First-principles data

- the aqueous equilibrium [Zr(OH)4(H2O)2] + C2H5NO2 ⇌ [Zr(C2H4NO2)(OH)3(H2O)] + 2 H2O, ligand, in any protonation state: glycinate: LC-ωPBE-D3(BJ)/SMD//B3LYP-D4 with no outer waters (remark: not checked against measurements, and ωB97M-V/SMD's mean absolute error on binding constants is 8.1 log units) log10 equilibrium constant (25 °C) 7.8
- gaseous Ga(NHMe)⁺, doublet, cation of: (methylamido)gallium: ωB97X-D3(BJ) Hirshfeld charge q(Ga) 0.65 e, Hirshfeld charge on the methylamido ligand 0.35 e, Hirshfeld atomic spin population of gallium 0.03, Hirshfeld spin population on the methylamido ligand 0.97
- oxidative addition reaction CuCl + SiH2Cl2 → Cu(SiH2Cl)Cl2 in the gas phase: PW6B95-D3(BJ)//ωB97X-D3(BJ) (remark: the same calculation in ωB97M-V missed its lab check on activation energies) ΔH‡(298 K) relative to separated reactants on the triplet surface 229.0 kJ/mol
- BaZn2 [C2/c], r²SCAN geometry, cell setting with c < b < a: r2SCAN + spin-orbit coupling + Boltzmann transport with a constant relaxation time (remark: the same calculation in r2SCAN missed its lab check on Hall coefficients for a constant mean free path; in the main functional it relaxed into a higher symmetry; the mean Hall coefficient's sign depends on the scattering that is assumed) ordinary Hall coefficient R0 in the weak-field limit at 295 K, averaged over directions (negative for electron-like carriers) 1.34 ×10⁻¹⁰ m³/C
- amorphous In-Zn-O with In:Zn = 2:1, O atom (bonded to 3 In and 1 Zn; 3.20 Å from the defect) at an O vacancy holding one H (charge -1; as H on metal; the missing O was bonded to 3 In; nearest metals In at 1.5 Å, In at 2.1 Å, In at 2.4 Å, Zn at 2.4 Å and In at 3.6 Å): HSE06 on r2SCAN geometries (remark: such values missed their lab check; a learned potential made the glass; it may ionize in a larger cell; metals trap two of the electrons, and in HSE06 such forms are almost never as stable as charge +1; includes a lasting rearrangement of the glass) oxygen-17 quadrupolar coupling C_Q -3.56 MHz
- Si(100)-(2×1) surface with every surface dimer terminated by one Cl per atom, etch step (*Si)2(*SiCl)Si• + SF4(g) → (*Si)2(*SiCl)SiF + SF3(g) (the dangling bond taking F from SF4), 1.18 nm^2 surface supercell: r2SCAN+rVV10 (remark: not checked against measurements) E_ads before reaction (negative = bound) -0.43 eV, ΔE_rxn (separated reactants → separated products) -1.64 eV, final-state energy before desorption, relative to the separated reactants -1.88 eV, E_des(product) 0.24 eV
- gas-phase negative ion formation via e⁻ + Si3Cl8 → SiCl3SiCl2SiCl2 + Cl⁻, parent molecule: octachlorotrisilane: ωB97M-V//ωB97X-D3(BJ) (remark: not checked against measurements) minimum energy thermochemically required for the reaction at 0 K 1.02 eV
- lone copper (Cu) atom on free-standing pristine monolayer 1H-WSe2, lattice stretched 6% in both in-plane directions: r2SCAN+rVV10 (remark: not checked against measurements) through-plane migration barrier across the sheet from the landing site 0.68 eV